Simulation summary

Compound	Symmetry	System	Theory	Remark	Energy relative to the Pm order [meV/atom]
ordered GeS₀.₅Se₀.₅	P2₁/c	-	PET-OMat-S (machine-learned potential)	doubtful: it includes the strain energy of another functional's geometry	-1.849
NbTaO₅	P1	ordered, space group P1, 33% unlike pairs	DFT (PBEsol)	doubtful: the cell may not be fully relaxed	0.540
ordered Ga₀.₂₅Al₀.₇₅N	Cm	ordered, space group Cm, 46% unlike pairs	PET-MAD-S 1.6 (machine-learned potential)	-	-0.875
AlScB₂N₄	P1	ordered, space group P1, 56% unlike pairs	MACE-MPA-0 (machine-learned potential)	doubtful: the cells may differ in a second way, such as a distortion that only some of them made, so their differences needn't come from the stated change	-323.6
ordered InSe₀.₅S₀.₅	Amm2	-	rev-vdW-DF2	-	3.035
RuRhAl2	P2/m	P4/mmm order	SevenNet-l3i5 (machine-learned potential)	-	-0.330
WHfO₅	C2/m	ordered, space group Cm, 71% unlike pairs	DFT (PBE)	doubtful: it includes the strain energy of another functional's geometry	-40.82
Bi₂Sb₂Se₃STe₂	Cm	-	r2SCAN+rVV10	doubtful: it includes the strain energy of another functional's geometry	-1.901
ordered Ga₀.₅Al₀.₅N	P2/m	-	PET-OMAD-S (machine-learned potential)	-	1.762
AlGaIn₂Sb₄	Fmm2	-	DFT (PBE)	-	-0.749
Ga₄Sb₃Bi	P1	ordered, space group Cm, 42% unlike pairs	vdW-DF2	-	0.546
Ga3AlAs4	P1	Cm order with 42% unlike pairs	AM05	doubtful: it includes the strain energy of another functional's geometry	-0.091
Al₂In₂SbPAs₂	P1	ordered, space group P1, 56% unlike pairs	DFT (r2SCAN)	-	2.555
ordered Mg₀.₅Zn₀.₅O	Pmn2₁	-	rigid-ion Morse (force field)	-	-0.609
Ga3AlSb4	P1	Cm order with 42% unlike pairs	DFT (r2SCAN)	doubtful: it includes the strain energy of another functional's geometry	-0.081
ordered SnS₀.₂₅Se₀.₇₅	Cc	-	MACE-MPA-0 (machine-learned potential)	doubtful: it includes the strain energy of another functional's geometry	-0.936